Calculated properties

manganese(IV) oxide, (001) slab, ~10 Å thick, outermost O replaced by S by r2SCAN meta-GGA => electron affinity χ 5.89 eV
Li₂HCl(112̄0) surface in #166, 11.6 Å thin film by DFT-LDA => electron affinity χ 2.11 eV
TaCuRb₂Se₄(010) surface in #70, 6.9 Å thin film by DFT (PBEsol) => electron affinity χ 2.47 eV
BiSrO₂Br(010) surface in #11, 8.5 Å thin film by r2SCAN meta-GGA => electron affinity χ 2.29 eV
Cu₂SiSe₃(100) surface in #44, 11.7 Å thin film by DFT-LDA => electron affinity χ 4.73 eV
GaInSSe(100) surface in #31, 3.9 Å thin film by HISS => electron affinity χ 4.23 eV
MgCa₂Se₃(100) surface in #71, 6.1 Å thin film by r2SCAN+D3(BJ)-ATM => electron affinity χ 3.34 eV
AgDyTe₂(001) surface in #113, 4.7 Å thin film by HSE06 hybrid DFT (remark: doubtful) => electron affinity χ 3.70 eV
YTaN2O in Pmc21, (110) surface, 12.5 Å film by r2SCAN+D3(BJ) => electron affinity χ 3.30 eV
BiScS₃(100) surface in #11, 6.1 Å thin film by DFT (PBEsol) => electron affinity χ 4.22 eV
Bi₂Ge₂O₇(110) surface in #12, 5.7 Å thin film by HSE12 => electron affinity χ 3.24 eV
AlGaPSb(010) surface in #8, 4.1 Å thin film by DFT (PBEsol) => electron affinity χ 3.83 eV
ordered Ge₀.₂₅Si₀.₇₅(100) surface in #59, H-passivated thin film, t = 7.8 Å by DFT (PBEsol) => electron affinity χ 3.53 eV
actinium oxychloride(100) surface in #129, 4.2 Å thin film by DFT (PBEsol) => electron affinity χ 2.13 eV
Ge2SSe in Pmc21, sheet, 2 layers by rev-vdW-DF2 (remark: doubtful) => electron affinity χ 3.79 eV
Zn₂KCsAs₂(112̄0) surface in #164, 10.5 Å thin film by r2SCAN meta-GGA => electron affinity χ 2.34 eV
FrRb4H5 in Immm, (100) surface, 6.4 Å film by MVS => electron affinity χ 0.38 eV
Hf2PtS3Se3, sheet by r2SCAN meta-GGA => electron affinity χ 4.79 eV
WMoSeTe3 in Pmn21, sheet, 2 layers by DFT-LDA (remark: doubtful) => electron affinity χ 4.42 eV
Ga₄SiO₈(001) surface in #12, 15.1 Å thin film by HSE06 hybrid DFT => electron affinity χ 4.82 eV
pyrite-type iron ditelluride(001) surface, 9.3 Å thin film by DFT (PBEsol) => electron affinity χ 4.42 eV
CdSnSb2 in I-42d, (110) surface, 18.4 Å film by SCAN+rVV10 => electron affinity χ 4.51 eV
MoSSe, two-dimensional (2D) nanosheet by r2SCAN+D3(BJ)-ATM (remark: doubtful) => electron affinity χ 4.57 eV
InSbSnS(112̄0) surface in #160, 9.5 Å thin film by HLE16 => electron affinity χ 4.67 eV